formula, symmetry, functional, density [g/cm³], energy above competing phases [meV/atom], cohesive energy [eV/atom], states at Fermi level [per eV per atom]
YZr8Al3, P4/mmm, r2SCAN, 5.78, 44, 5.30, 0.94